{"formula": "the fourth transition state in the aqueous cleavage of the Si-N bond of Si(NH2)(OH)2-NH2 (a cluster model of silicon nitride) by OH⁻", "case": "3 further explicit waters, etchant at 1 mol/L, associative path; at this point: H transfer", "xc": "B3LYP-D4/C-PCM", "length of the Si–N bond to the leaving group [Å]": 1.893, "unsigned wavenumber of the imaginary mode [1/cm]": 1039}
{"formula": "amorphous SiO2 with Si-bound CH3 groups at an areal density of 4.1 nm⁻²", "case": "(cyclopentadienyl)tris(dimethylamido)hafnium adsorbed, A = 1.45 nm² per cell", "xc": "transition-state theory on HSE06-D3(BJ)//r²SCAN+rVV10", "remark": "not checked against measurements; one patch of a glass that a learned potential made; the slab may have a lower form", "molecular desorption activation energy from the local Arrhenius slope at 250 °C [eV]": 0.78, "lg(k_des/s⁻¹), molecular desorption, T = 150 °C": 9.3, "lg(k_des/s⁻¹), molecular desorption, T = 250 °C": 11.1, "lg(k_des/s⁻¹), molecular desorption, T = 350 °C": 12.3, "lg(k_des/s⁻¹), molecular desorption, T = 450 °C": 13.2}
{"formula": "adsorbate-free Ru(0001)", "case": "intact adsorbed Hf(NEtMe)4, at a coverage of 0.63/nm²", "xc": "r²SCAN on r²SCAN+rVV10 geometries", "work function with the adsorbate present [eV]": 3.41}
{"formula": "SiHCl2 + SiCl4 abstraction channel of the gas-phase SiHCl3 + SiCl3 reaction", "xc": "ωB97X-D3(BJ)", "newly formed Si–Cl bond distance in product 2 [Å]": 2.02, "BO_Mayer(Si–Cl) of the new bond in product 2": 1.25, "Si Hirshfeld charge (product 2) [e]": 0.34}
{"formula": "amorphous In-Ga-Zn oxide (In:Ga:Zn = 1:1:2)", "case": "Ga atom (bonded to 4 O; 3.58 Å from the defect) at an O vacancy (charge 0; the missing O was bonded to 1 In and 3 Zn; nearest metals In at 1.6 Å, Zn at 1.8 Å, Zn at 2.3 Å, Zn at 2.4 Å and Ga at 3.6 Å)", "xc": "DFT-r2SCAN", "remark": "such values missed their lab check; a learned potential made the glass", "⁷¹Ga QCC (C_Q) [MHz]": -17.8, "asymmetry η_Q of the quadrupole coupling tensor": 0.77}
{"formula": "the reaction Mo(PF3)3* → Mo(PF3)2* + PF3* on Mo(110)", "xc": "optB88-vdW//rev-vdW-DF2", "remark": "the same calculation in rev-vdW-DF2 missed its lab check; the saddle is mainly another motion than the bond's breaking", "intrinsic activation energy of the surface step, from the adsorbed reactant [eV]": 0.33}
{"formula": "a-Si3N4 with an areal density of 4.3 per nm² for NH2 and 4.3 per nm² for NH", "case": "(cyclopentadienyl)tris(dimethylamido)hafnium adsorbed on a full inhibitor layer of trichloro(propyl)silane (bound by Si(nPr)Cl3 + H* → SiC3H7Cl2* + HCl; 2.6 per nm²), less one molecule per cell,, A = 1.16 nm² per cell", "xc": "r²SCAN+rVV10", "remark": "not checked against measurements; one patch of a glass that a learned potential made; the slab has a lower form", "adsorption energy for molecular (undissociated) adsorption, negative if favourable [eV]": -0.72}
{"formula": "gaseous GeO(OH)2", "case": "name: dihydroxooxogermanium", "xc": "ωB97M-V//ωB97X-D3(BJ)", "O 2p weight in the hole orbital created by vertical ionization [%]": 94, "Ge 4p weight in the hole orbital created by vertical ionization [%]": 4, "root-mean-square (RMS) radius of the orbital from which the electron is removed in vertical ionization [Å]": 1.2}
{"formula": "diamond cubic Si", "sg": "Fd-3m", "case": "interstitial C next to interstitial H, charge 0, C1 symmetry", "xc": "RPBE at r²SCAN's lattice", "d(C–H) at the defect (64-atom host supercell, 1 k-point) [Å]": 1.106}
{"formula": "O vacancy in amorphous In–Ga–O with a cation ratio In:Ga of 1:1", "case": "sample #3 (180 atoms), Fermi level at the CBM, relative to ½O2", "xc": "DFT-HSE06", "remark": "a learned potential made the glass; not checked against measurements; corrected for the glass's own relaxation", "site-minimum formation energy, charge +2 [eV]": 1.74}
{"formula": "zero-bias MIM junction of FE Hf0.5Zr0.5O2(111) (Pca2_1) with Ru(0001) on both sides", "case": "6 cation planes thick, ordered alloy, hcp Ru strained to fit the film, abrupt single-domain model, polarization counted from cubic fluorite, with 1/2 N added for each outermost cation at its top interface", "xc": "LDA on r²SCAN+rVV10 geometries", "remark": "not checked against measurements; such voltages were far off in lab checks, mostly with the wrong sign", "built-in voltage V_bi (top minus bottom electron barrier, D = 0) [V]": 0.17}
{"formula": "monoclinic hafnium(IV) oxide", "sg": "P2_1/c", "case": "Vac_O–C_O, q = +4, at one 4-coordinate O site and one 3-coordinate O site, point group C1", "xc": "HSE06 at r²SCAN's lattice", "average C–O bond length over 2 bonds to the defect C [Å]": 1.486}
{"formula": "wurtzite AlN alloyed with Nd at 4.17% of the cation sites", "case": "zero stress, one Al46Nd2N48 special quasirandom structure (SQS)", "xc": "r²SCAN+rVV10", "remark": "this method missed its lab check", "ε_xx^∞ (x ⊥ c)": 4.41, "out-of-plane optical dielectric constant (parallel to c)": 4.57}
{"formula": "H at an interstitial site in low-density amorphous InGaZnO4, ρ = 5.53 g cm⁻³", "case": "site average", "xc": "DFT-r2SCAN", "remark": "a learned potential made the glass; probably too shallow; leaves out levels buried in the valence band, so may be too shallow", "position of the filled H Kohn–Sham state relative to the CBM at charge -1 [eV]": -1.11}
{"formula": "the gas-phase ion-pair formation e⁻ + Ru(EtCp)Me(CO)2 → RuMe(CO)2⁺ + EtCp⁻ + e⁻", "xc": "ωB97M-V//ωB97X-D3(BJ)", "remark": "not checked against measurements", "thermodynamic threshold energy at 0 K [eV]": 9.68}
{"formula": "interstitial H2 molecule in amorphous In-Ga-Zn oxide (In:Ga:Zn = 2:3:1)", "case": "E_F at the CBM, relative to H2 gas", "xc": "DD-PBE0", "remark": "a learned potential made the glass; not checked against measurements", "σ(E_form) over void-adjacent sites (intact H2, q = 0) [eV]": 0.15}
{"formula": "gas-phase reaction LaCl3(PMe3) → LaCl3 + PMe3", "xc": "ωB97M(2)//PBE0-D3(BJ)", "remark": "not checked against measurements", "bond dissociation enthalpy, ΔH_298 [kJ/mol]": 118.4}
{"formula": "initially bare Al(110), after adsorbing 8.9 O per nm²", "case": "reaction H2O(g) → O(surface) + H2(g), 0.90 nm² cell", "xc": "r²SCAN+rVV10", "remark": "this method missed its lab check; a rebuilt layer, which a real surface needn't reach", "mean reaction energy between zero coverage and this coverage [eV]": -2.32}
{"formula": "Al(N(CH3)2)3 adsorbed on Al-terminated RuAl(100)", "xc": "r²SCAN+rVV10//rev-vdW-DF2", "remark": "the same calculation in rev-vdW-DF2 missed its lab check", "ΔE_ads (negative for stable adsorption) [eV]": -3.12, "E_f (vs. Al(s), CH4(g), NH3(g), H2(g)) [eV]": 2.61}
{"formula": "amorphous In-Ga-Zn oxide (In:Ga:Zn = 1:2:1)", "case": "In atom (neighbours O at 2.10, 2.10, 2.15, 2.29 and 2.52 Å; nearest metal Ga at 2.90 Å; 4.45 Å from the defect) at an O vacancy holding one H (charge 0; as H on metal; the missing O was bonded to 1 In, 1 Ga and 1 Zn; nearest metals In at 2.0 Å, Zn at 2.1 Å, Ga at 2.5 Å, Ga at 3.2 Å and Zn at 3.5 Å)", "xc": "HSE06 on r²SCAN geometries", "remark": "not checked against measurements; a learned potential made the glass; this method's Ga and In couplings were 30 to 70% too small in two measured radicals; the isotropic part lacks core polarization; this form is never the stable one in HSE06", "Fermi contact term for ¹¹⁵In [MHz]": 1365, "¹¹⁵In HFCC (smallest-magnitude principal component) [MHz]": 1304, "intermediate-magnitude principal value of the ¹¹⁵In hyperfine tensor [MHz]": 1308, "¹¹⁵In hyperfine coupling tensor principal component (largest in magnitude) [MHz]": 1482}
{"formula": "SH-decorated oxygen vacancy close to the a-SiO2/a-InGaZnO4 interface in model 2", "case": "depth in a-InGaZnO4 = 0.5 Å, relative to interface 1", "xc": "DFT-r2SCAN", "remark": "one site in one model; includes a wider rearrangement of the stack; a lower structure may be missing; the passivant doesn't stay bonded at the defect; not checked against measurements", "binding energy relative to an isolated SH radical (positive if bound) with the Fermi level at the valence band maximum of amorphous InGaZnO4 [eV]": 2.49, "SH binding energy referenced to the isolated radical (Fermi level at the center of the amorphous InGaZnO4 bandgap, positive if favorable) [eV]": 3.24, "binding energy relative to an isolated SH radical (positive if bound) with the Fermi level at the conduction band minimum of amorphous InGaZnO4 [eV]": 4.00}
{"formula": "I abstraction from SiI3OCH(CH2N(CH3)2)(CH3)* by the Si-terminated NiSi2(111) surface to give SiI2OCH(CH2N(CH3)2)(CH3)* and I*", "xc": "harmonic transition-state theory on r²SCAN+rVV10//rev-vdW-DF2", "remark": "the same calculation in rev-vdW-DF2 missed its lab check on barriers", "decadic logarithm of the forward rate coefficient in s⁻¹ at 200 °C": 9.0, "decadic logarithm of the forward rate coefficient in s⁻¹ at 300 °C": 9.7, "decadic logarithm of the forward rate coefficient in s⁻¹ at 400 °C": 10.3, "log₁₀(k_−1/s⁻¹), reverse step, per site with θ = 1 for each reacting adsorbate, T = 300 °C": -1.8, "reactive sticking coefficient at 300 °C (log10)": 0.0}
{"formula": "gas-phase dissociation Me2SO2 → CH3SO2 + CH3", "case": "parent molecule: dimethyl sulfone", "xc": "B2GP-PLYP-D3(BJ)//ωB97X-D3(BJ)", "remark": "not checked against measurements", "dissociation energy at 0 K [eV]": 2.90}
{"formula": "the aqueous cleavage of the Si-Ge bond of Si(OSiH3)(GeH3)2-GeH3 (a cluster model of SiGe under its native oxide) by HF2⁻", "case": "3 further explicit waters, etchant at 1 mol/L, associative path", "xc": "LC-ωPBE-D3(BJ)/SMD//B3LYP-D4", "remark": "this method missed its lab check", "reactant-complex free energy at 25 °C, referenced to the free reactants [kJ/mol]": 34.5, "G(TS1) − ΣG(isolated reactants) at 25 °C (Si–F bond formation and 2 H transfers) [kJ/mol]": 50.4, "Gibbs energy change from the separated reactants to the first intermediate (adduct) at 25 °C [kJ/mol]": 50.0, "ΔG(separated reactants → Int2) at 25 °C, with the bond cleaved and a new substituent on the central atom [kJ/mol]": 74.1, "G_rel of TS3 (Si–F formation + H transfer, 25 °C, zero at isolated reactants) [kJ/mol]": 85.6, "relative Gibbs energy of IM3 at 25 °C (bond broken, new group bound to the center, separated reactants = 0) [kJ/mol]": 78.8}
{"formula": "gaseous SiH(NHtBu)", "case": "name: (tert-butylamido)hydridosilicon", "xc": "B2GP-PLYP-D3(BJ)//ωB97X-D3(BJ)", "remark": "not checked against measurements; more diffuse functions might bind the anion more; the ion is at best metastable", "EA (adiabatic) [eV]": -0.06, "vertical photodetachment energy of the anion [eV]": 0.12}
{"formula": "Rh (elemental rhodium)", "sg": "Fm-3m", "case": "free-standing 0.95 nm thick (100) film, 5 monolayers", "xc": "PBEsol on rescaled r²SCAN geometries", "remark": "this method missed its lab check on elements' work functions", "work function [eV]": 5.23}
{"formula": "coherently strained V film on a WS2 monolayer", "case": "2 ML thick", "xc": "r²SCAN+rVV10", "work function [eV]": 3.47, "nearest-neighbor distance from the first layer to substrate S [Å]": 2.39, "atoms-in-molecules (AIM) charge per atom of the first layer [e]": 0.47, "top-layer spin magnetic moment per atom (Hirshfeld, absolute value) [μB]": 2.63, "d-band center of the topmost atomic layer (E_F = 0) [eV]": 0.77}
{"formula": "single Sn adatom on freestanding single-layer h-BN with an B-centred tetravacancy (central B and its three neighbours removed)", "case": "adsorption geometry, 68-atom sheet under periodic boundary conditions", "xc": "r²SCAN+rVV10", "energy of the highest occupied state referenced to the atom-side vacuum level [eV]": -3.86, "absolute LUMO level on the vacuum scale, atom side [eV]": -2.78}
{"formula": "LuSi (lutetium monosilicide)", "sg": "Cmcm", "case": "jump of one host Lu atom into a neighboring Lu vacancy, jump distance 3.75 Å, fractional displacement (0, 0, -1)", "xc": "RPBE", "remark": "not checked against measurements", "saddle-point energy relative to the initial state [eV]": 3.24}
{"formula": "bond scission in SiI2CH3* giving CH3* and SiI2* on C49-TiSi2(021) terminated by Si atoms (lattice constants a < c < b)", "xc": "harmonic transition-state theory on optB88-vdW//rev-vdW-DF2", "remark": "the same calculation in rev-vdW-DF2 missed its lab check on barriers; an adsorbate has partly split; further bonds break past the saddle", "log₁₀(k_−1/s⁻¹), reverse step, per site with θ = 1 for each reacting adsorbate, T = 300 °C": -3.6}
{"formula": "rutile tin(IV) oxide", "case": "point defect N_O, defect charge of -1", "xc": "DFT-PBEsol", "smallest eigenvalue of the on-site force-constant matrix of N [eV/Å²]": 2.6, "N self-force constant in the principal direction of intermediate stiffness [eV/Å²]": 22.5, "maximum principal value of the onsite force-constant tensor Φ_ii of the nitrogen atom [eV/Å²]": 33.2}
{"formula": "gas-phase dissociative ionization e⁻ + 1,3-C4H6 → CH2CHCCH2⁺ + H + 2 e⁻", "case": "parent molecule: 1,3-butadiene", "xc": "CCSD(T)//ωB97X-D3(BJ)", "thermodynamic threshold energy at 0 K [eV]": 11.84}